DFT results

DFT-PBEsol predicts that Ag substituting for Si at the coincidence interface of Si-terminated CoSi2(111) with β-Si3N4(0001) (one solute atom per 0.49 nm², matched at 4:1 surface cells, rotated by 0°, Si3N4 strained by -1.2% and -1.2%) (remark: not checked against measurements; an idealized interface, with no sites tried inside the Si3N4; depends on the coverage, as the cell is narrow) has a segregation energy at the most stable site, relative to a substitutional site in bulk CoSi2 (negative = favorable segregation) of -0.41 eV.
DFT-r2SCAN predicts that Cu substituting for Co at the coincidence interface of Si-terminated CoSi2(111) with N-terminated wurtzite AlN(000-1) (substituting on the most compressed Co site, one solute atom per 1.10 nm², matched at 9:13 surface cells, rotated by 13.9°, AlN strained by 0.7% and 0.7%) (remark: not checked against measurements; an idealized interface, with no sites tried inside the AlN) has a solute binding energy relative to a substitutional site in bulk CoSi2, negative if bound of 0.33 eV.
DFT-r2SCAN predicts that Mn-for-Co substitution at the Σ9 (221)[1-10] symmetric tilt grain boundary in CaF2-structured CoSi2 (one segregated atom for every 1.27 nm² of boundary) (remark: not checked against measurements; a lower, rearranged form isn't counted) has a segregation energy at the most stable site, relative to a substitutional site in bulk CoSi2 (negative = favorable segregation) of -0.58 eV.
DFT-r2SCAN predicts that Cu substituting for Co at the coincidence interface of Si-terminated CoSi2(111) with bcc Ta(110) (substitutional Co site, distance to interface 1.5 Å, area per solute atom 1.22 nm², surface unit cell ratio 5:8, rotation angle 24.7°, Ta strain 0.5% and -1.5%) (remark: not checked against measurements; an idealized interface, with no sites tried inside the Ta) has a solute binding energy relative to a substitutional site in bulk CoSi2, negative if bound of 0.29 eV.
DFT-r2SCAN gives S substituting for Co at the coincidence interface of Si-terminated CoSi2(111) with N-terminated WC-type TaN(0001) (Co replaced by a solute atom 1.9 Å from the interface, coverage one solute per 0.86 nm², 7 and 12 surface cells matched, relative rotation 10.9°, TaN strained -2.2% and -2.2%) (remark: not checked against measurements; an idealized interface, with no sites tried inside the TaN; a lower structure may exist; the clean interface may be only metastable) a solute binding energy relative to a substitutional site in bulk CoSi2, negative if bound of -0.97 eV.
DFT-PBEsol predicts that Mn_Co at the Si-terminated CoSi2(111)/Ru(0001) coincidence interface (area per solute 0.86 nm², surface cell ratio 7:13, relative rotation 5.2°, residual Ru strain 2% / 2%) (remark: not checked against measurements; an idealized interface, with no sites tried inside the Ru) has a segregation energy at the most stable site, relative to a substitutional site in bulk CoSi2 (negative = favorable segregation) of -0.85 eV.
r2SCAN+rVV10 gives Ru on a Si site at the Si-terminated CoSi2(111)/bilayer graphene coincidence interface (most compressed Si lattice site, one substitutional solute per 1.10 nm² of interface, 3:7 surface-cell coincidence, 10.9° rotation between lattices, graphene strain 0.1% / 0.1%) (remark: not checked against measurements; an idealized interface, with no sites tried inside the graphene) a solute binding energy relative to a substitutional site in bulk CoSi2, negative if bound of -0.15 eV.
DFT-r2SCAN gives Cu substituting for Si at the coincidence interface of Si-terminated CoSi2(111) with Ti(0001) (substituting on the most open Si site, one solute atom per 0.86 nm², matched at 7:12 surface cells, rotated by 10.9°, Ti strained by -2.2% and -2.2%) (remark: not checked against measurements; an idealized interface, with no sites tried inside the Ti; the partner has distorted; the host has moments that may be an artifact; the interface was relaxed in a higher electronic state) a solute binding energy relative to a substitutional site in bulk CoSi2, negative if bound of -0.26 eV.